compound	case	functional	remark	⁶⁷Zn C_Q [MHz]	quadrupole asymmetry parameter η
amorphous InGaZnO4 generated with a cooling rate of 3 K/ps	Zn atom (neighbours O at 1.85, 1.90 and 2.02 Å; H at 1.66 Å; nearest metal Zn at 2.81 Å; 1.62 Å from the defect) at an O vacancy holding one H (charge -1; as H on metal; the missing O was bonded to 1 In, 1 Ga and 2 Zn; nearest metals Zn at 1.6 Å, Zn at 1.9 Å, Ga at 2.2 Å, In at 2.6 Å and Ga at 3.0 Å)	LAK on r2SCAN geometries	such values missed their lab check; a learned potential made the glass; metals trap two of the electrons, and in HSE06 such forms are almost never as stable as charge +1	-27.4	0.28